First-principles data

Within transition-state theory on rev-vdW-DF2//r²SCAN+rVV10, the reaction H2 → H* + H* (on the surface's metal atoms) on (110) face of tungsten with a half monolayer of atomic oxygen adsorbed in threefold hollow positions (2×1 periodicity) (1.13 nm² slab cell, gas phase at 10 Pa) (remark: r2SCAN+rVV10 missed its lab check on barriers; assumes that the H is carried off) is found to have a log10 of the net rate per site in s⁻¹, ignoring competing reactions (150 °C) of 2.5, a log10 of the net rate per site in s⁻¹, ignoring competing reactions (250 °C) of 2.8, a log10 of the net rate per site in s⁻¹, ignoring competing reactions (350 °C) of 3.0 and a log10 of the net rate per site in s⁻¹, ignoring competing reactions (450 °C) of 3.1. The reaction OH* + tBuCOOH → O2CtBu* + H2O (tBuCOOH = pivalic acid) on amorphous Al2O3 surface bearing 7.2 OH groups per nm² (1.11 nm² slab cell, gas phase at 10 Pa) was studied in transition-state theory on ωB97M-V//r²SCAN+rVV10 (remark: r2SCAN+rVV10 missed its lab check on sticking probabilities; includes a surface proton's move; one patch of a glass that a learned potential made; other bonds change too; the slab has a lower form; with estimated vibrations), where its log10 of the net rate per site in s⁻¹, ignoring competing reactions (150 °C) equals 2.3, its log10 of the net rate per site in s⁻¹, ignoring competing reactions (250 °C) equals 4.2, its log10 of the net rate per site in s⁻¹, ignoring competing reactions (350 °C) equals 4.1 and its log10 of the net rate per site in s⁻¹, ignoring competing reactions (450 °C) equals 3.9. The reaction N-H* + SnCl4 → N-SnCl3* + HCl on NH2/OH/NH-terminated amorphous Si2N2O (1.7, 3.4 and 3.4 groups/nm², respectively) (1.18 nm² slab cell, gas phase at 10 Pa) was studied in transition-state theory on ωB97M-V//r²SCAN+rVV10 (remark: r2SCAN+rVV10 missed its lab check on sticking probabilities; a higher saddle may lie on the way; an upper limit; its edge-sharing tetrahedra may be unusually reactive; one patch of a glass that a learned potential made; the slab has a lower form), where its log10 of the net rate per site in s⁻¹, ignoring competing reactions (150 °C) equals 2.3, its log10 of the net rate per site in s⁻¹, ignoring competing reactions (250 °C) equals 1.9, its log10 of the net rate per site in s⁻¹, ignoring competing reactions (350 °C) equals 1.4 and its log10 of the net rate per site in s⁻¹, ignoring competing reactions (450 °C) equals 1.1. Within transition-state theory on rev-vdW-DF2//r²SCAN+rVV10, the reaction O-H* + MoO2Cl2 → O-MoO2Cl* + HCl at a full inhibitor layer of ethanol (bound by EtOH + OH* → C2H5O* + H2O; 4.5 per nm²), less one molecule per cell, on hydroxylated monoclinic ZrO2(-111), with 4.5 bridging OH per nm² (1.33 nm² cell, gas at 10 Pa) (remark: not checked against measurements; a higher saddle may lie on the way; an unconfirmed saddle; the separated products may be too high; with estimated vibrations) is found to have a log10 of the net rate per site in s⁻¹, ignoring competing reactions (250 °C) of 4.2, a log10 of the net rate per site in s⁻¹, ignoring competing reactions (400 °C) of 4.2 and a log10 of the net rate per site in s⁻¹, ignoring competing reactions (550 °C) of 4.1. Within transition-state theory on optB88-vdW//r²SCAN+rVV10, the reaction [C2H3O2]* + HfCl4 → Cl* + [C2H3O2]HfCl3* at a full inhibitor layer of acetic acid (bound by AcOH + OH* → C2H3O2* + H2O; 4.1 per nm²), less one molecule per cell, on amorphous MoO3 slab with a surface OH density of 4.1 per nm², modeling the native oxide on molybdenum (1.46 nm² slab cell, gas phase at 10 Pa) (remark: not checked against measurements; a structure isn't fully relaxed; one patch of a glass that a learned potential made; other bonds change too; the product can fall back, so it assumes a further step that takes 1 s; the reference layer relaxed to a lower form; with estimated vibrations) is found to have a log10 of the net rate per site in s⁻¹, ignoring competing reactions (150 °C) of 2.0, a log10 of the net rate per site in s⁻¹, ignoring competing reactions (250 °C) of -1.1 and a log10 of the net rate per site in s⁻¹, ignoring competing reactions (350 °C) of -3.1. The reaction [C8H17S]* + Hf(NMe2)4 → NMe2* + [C8H17S]Hf(NMe2)3 (Hf(NMe2)4 = tetrakis(dimethylamido)hafnium) at a full inhibitor layer of 1-octanethiol (bound by OctSH → C8H17S* + ½ H2; 6.1 per nm²) on Cu (111), bare (1.48 nm² slab cell, gas phase at 10 Pa) was studied in transition-state theory on rev-vdW-DF2//r²SCAN+rVV10 (remark: not checked against measurements; a surface atom is drawn up, over an unknown barrier; an inhibitor lifts off the surface, over an unknown barrier; from a constrained structure, not a true saddle; the final products' energy is unknown; with estimated vibrations), where its log10 of the net rate per site in s⁻¹, ignoring competing reactions (150 °C) equals -47.1, its log10 of the net rate per site in s⁻¹, ignoring competing reactions (250 °C) equals -39.1 and its log10 of the net rate per site in s⁻¹, ignoring competing reactions (350 °C) equals -33.7. The reaction SiMe3(NMe2) → SiMe3* + NMe2* (with further changes of bonds; SiMe3(NMe2) = (dimethylamino)trimethylsilane) on HfO2(-111) (monoclinic, hydroxylated, terminal OH 2.3/nm², bridging OH 2.3/nm²) (1.31 nm² slab cell, gas phase at 10 Pa) was studied in transition-state theory on optB88-vdW//r²SCAN+rVV10 (remark: r2SCAN+rVV10 missed its lab check on sticking probabilities; a lower path may exist; other bonds change too; with estimated vibrations), where its log10 of the net rate per site in s⁻¹, ignoring competing reactions (150 °C) equals -4.8, its log10 of the net rate per site in s⁻¹, ignoring competing reactions (250 °C) equals -4.5, its log10 of the net rate per site in s⁻¹, ignoring competing reactions (350 °C) equals -4.3 and its log10 of the net rate per site in s⁻¹, ignoring competing reactions (450 °C) equals -4.1. The reaction O-H* + HfCp2Cl2 → O-Hf(C5H5)Cl2* + CpH (HfCp2Cl2 = dichlorobis(cyclopentadienyl)hafnium) at a full inhibitor layer of (dimethylamino)trimethylsilane (bound by SiMe3(NMe2) + H* → SiC3H9* + C2H7N; 2.8 per nm²), less one molecule per cell, on amorphous SiO2 surface bearing 4.1 OH groups per nm² (1.45 nm² slab cell, gas phase at 10 Pa) was studied in transition-state theory on ωB97M-V//r²SCAN+rVV10 (remark: not checked against measurements; one patch of a glass that a learned potential made; the slab has a lower form; with estimated vibrations), where its log10 of the net rate per site in s⁻¹, ignoring competing reactions (150 °C) equals -17.1, its log10 of the net rate per site in s⁻¹, ignoring competing reactions (250 °C) equals -14.5 and its log10 of the net rate per site in s⁻¹, ignoring competing reactions (350 °C) equals -12.6. The reaction Si-[C3H9Si]* + Hf(NMe2)4 → Si-Hf(NMe2)3* + [C3H9Si]NMe2* (Hf(NMe2)4 = tetrakis(dimethylamido)hafnium) at a full inhibitor layer of (dimethylamino)trimethylsilane (bound by SiMe3(NMe2) → SiC3H9* + C2H6N*; 1.3 per nm²) on bare (001) face of TiSi2 in the C54 structure (Strukturbericht notation) (1.57 nm² slab cell, gas phase at 10 Pa) was studied in transition-state theory on optB88-vdW//r²SCAN+rVV10 (remark: not checked against measurements; other bonds change too; the slab has a lower form; with estimated vibrations), where its log10 of the net rate per site in s⁻¹, ignoring competing reactions (150 °C) equals -20.2, its log10 of the net rate per site in s⁻¹, ignoring competing reactions (250 °C) equals -17.7 and its log10 of the net rate per site in s⁻¹, ignoring competing reactions (350 °C) equals -16.0. Within transition-state theory on r²SCAN+rVV10, the reaction HfCl4 → HfCl3* + Cl* on Ru (0001), bare (1.01 nm² slab cell, gas phase at 10 Pa) (remark: this method missed its lab check on sticking probabilities; the product can fall back, so it assumes a further step that takes 1 s; the saddle may be that of another motion) is found to have a log10 of the net rate per site in s⁻¹, ignoring competing reactions (150 °C) of 0.2, a log10 of the net rate per site in s⁻¹, ignoring competing reactions (250 °C) of 0.2, a log10 of the net rate per site in s⁻¹, ignoring competing reactions (350 °C) of 0.2 and a log10 of the net rate per site in s⁻¹, ignoring competing reactions (450 °C) of 0.2. The reaction [C6H6N]* + MoO2Cl2 → Cl* + [C6H6N]MoO2Cl at a full inhibitor layer of aniline (bound by aniline + OH* → C6H6N* + H2O; 2.7 per nm²) on amorphous TiO2 with 4.1 OH per nm² (1.46 nm² cell, gas at 10 Pa) was studied in transition-state theory on rev-vdW-DF2//r²SCAN+rVV10 (remark: not checked against measurements; an unconfirmed saddle; one patch of a glass that a learned potential made; with estimated vibrations), where its log10 of the net rate per site in s⁻¹, ignoring competing reactions (250 °C) equals 2.7, its log10 of the net rate per site in s⁻¹, ignoring competing reactions (400 °C) equals 2.0 and its log10 of the net rate per site in s⁻¹, ignoring competing reactions (550 °C) equals 1.6. The reaction Mo(PhEt)2 → C16H19Mo* + H* (by C-H scission; Mo(PhEt)2 = bis(ethylbenzene)molybdenum) at a full inhibitor layer of trimethoxy(propyl)silane (bound by Si(nPr)(OMe)3 → SiC5H13O2* + CH2O* + ½ H2; 2.0 per nm²), less one molecule per cell, on bare Mo(110) (1.54 nm² cell, gas at 10 Pa) was studied in transition-state theory on rev-vdW-DF2//r²SCAN+rVV10 (remark: not checked against measurements; from a constrained structure, not a true saddle; with estimated vibrations), where its log10 of the net rate per site in s⁻¹, ignoring competing reactions (150 °C) equals 4.2, its log10 of the net rate per site in s⁻¹, ignoring competing reactions (250 °C) equals 4.1 and its log10 of the net rate per site in s⁻¹, ignoring competing reactions (350 °C) equals 4.1.